## LaYCr₂O₆ (R3), external pressure of 5 GPa
DFT (PBE) results
volumetric change: -2.981 %

## Cu₂NI (I4̄m2), external pressure of 4 GPa
DFT-LDA results
volumetric change: -3.982 %

## La₂AlGaO₆ (R3̄), external pressure of 5 GPa
DFT (PBE) results
volumetric change: -2.725 %

## Co₄InTl (P6̄m2), external pressure of 6 GPa
DFT-LDA results
volumetric change: -3.101 %